Relaxed structures from a DFT study of the aqueous cleavage of the Ge-Si bond of GeH2(OH)-SiH3 (a cluster model of SiGe) by acid hydrolysis with H3O⁺; 3 further explicit waters

They can include metastable forms and fragments. Learned potentials proposed many of the starting structures.

The reactants' complex (1 Ge, 15 H, 5 O and 1 Si atoms, charge +1, singlet), relaxed in B3LYP-D4 in a continuum of water:
22
pbc="F F F"
O 1.169 -1.504 0.306
Ge 1.439 -0.658 1.991
Si 0.28 1.436 1.892
O -2.342 0.299 -0.933
O 1.973 -0.1 -1.64
O -1.261 -2.104 -0.192
O -0.147 1.447 -2.207
H 2.176 -0.622 -2.432
H 2.97 -0.594 2.039
H 0.863 -1.717 2.938
H -1.161 1.178 1.657
H 0.467 2.136 3.186
H 0.841 2.247 0.786
H -2.634 0.822 -0.168
H -1.718 -1.26 -0.432
H -3.122 0.238 -1.509
H 1.204 0.485 -1.888
H 1.51 -0.956 -0.51
H -1.722 -2.437 0.595
H 0.187 -1.762 0.119
H -0.939 1.085 -1.746
H -0.034 2.341 -1.85

The products' complex (1 Ge, 15 H, 5 O and 1 Si atoms, charge +1, singlet), relaxed in B3LYP-D4 in a continuum of water:
22
pbc="F F F"
O -0.283 -1.965 -0.447
Ge -1.84 -2.067 0.505
Si 1.651 0.558 1.914
O 2.375 1.037 -1.959
O -1.58 1.615 -0.519
O -0.051 0.141 -1.917
O -2.146 -0.415 1.194
H 0.507 -2.109 0.1
H -1.645 -3.07 1.639
H -2.919 -2.263 -0.549
H 1.428 1.593 0.876
H 2.777 0.968 2.79
H 0.423 0.399 2.73
H -2.391 1.884 -0.977
H 2.5 1.76 -1.322
H 2.614 1.417 -2.82
H -1.86 0.934 0.148
H -0.663 0.804 -1.407
H -0.074 -0.719 -1.366
H 0.901 0.506 -1.923
H -1.702 -0.275 2.046
H 1.979 -0.734 1.262

An intermediate (1 Ge, 15 H, 5 O and 1 Si atoms, charge +1, singlet), relaxed in B3LYP-D4 in a continuum of water:
22
pbc="F F F"
O -2.609 1.639 -2.504
Ge -1.101 1.248 -0.632
Si -0.54 -0.795 -1.74
O 2.38 -1.691 1.61
O 2.575 0.751 0.423
O -0.273 -1.11 2.383
O 0.073 1.142 0.993
H -2.194 1.744 -3.376
H -0.503 2.569 -1.114
H -2.399 1.348 0.167
H 0.415 -1.57 -0.912
H 0.073 -0.475 -3.052
H -1.781 -1.581 -1.946
H -0.441 -1.044 3.337
H 1.443 -1.611 1.895
H 2.393 -2.436 0.99
H 3.21 1.297 0.911
H -3.318 0.988 -2.637
H -0.98 -1.68 2.037
H 2.633 -0.154 0.828
H 1.065 1.079 0.775
H -0.119 0.342 1.563

The products' complex (1 Ge, 15 H, 5 O and 1 Si atoms, charge +1, singlet), relaxed in B3LYP-D4 in a continuum of water:
22
pbc="F F F"
O 0.123 -1.053 -0.345
Ge 1.165 -0.246 0.83
Si -1.895 -2.691 2.068
O -2.143 0.358 -0.702
O 2.742 0.758 -2.462
O 1.753 1.267 -0.222
O -0.783 2.746 -0.677
H -0.499 -2.463 2.517
H 0.442 0.46 1.968
H 2.41 -1.09 1.055
H -2.642 -3.4 3.137
H -2.546 -1.387 1.796
H -1.895 -3.518 0.837
H -1.751 1.266 -0.694
H -0.744 -0.576 -0.474
H -2.688 0.307 0.099
H 2.064 0.83 -3.156
H 3.057 -0.16 -2.509
H 2.177 1.043 -1.165
H 2.339 1.901 0.233
H 0.125 2.394 -0.631
H -0.813 3.256 -1.502
